Simulation summary

Li2Te2O5 (space group P21/c)
functional: hybrid DFT (HSE06)
calculated energy band gap: 4.45 eV

CaAg2Te2 (space group P-3m1)
functional: hybrid DFT (HSE06)
calculated energy band gap: 1.83 eV